Calculated properties

Formula & Case & Theory & Remark & Transition-state Mo–C bond length for the bond being broken [angstrom] & Magnitude of the TS imaginary frequency with the slab atoms held fixed [cm⁻¹] & net adsorbate charge at the transition state from Bader analysis [e] & ZPE(TS) − ZPE(reactant state) [eV] \\
\hline
the reaction MoCp(CO)2(NO)* → Mo(CO)2(NO)* + (Cp)* on Mo(110) precovered with 9.1 NH per nm² & 1.75 nm² cell & rev-vdW-DF2 & the layer has a lower arrangement that the search missed; the layer rearranges into a higher form than its reference, and a lower one may exist; a lower path may have been missed; DFT didn't follow the whole path & 3.66 & 81 & -2.00 & -0.12 \\